Calculated properties

Task: estimate the LAK result for cubic perovskite SrNbO3 (at 10 GPa).
Answer: density of states within about 0.2 eV of the Fermi level 0.230 states/eV per atom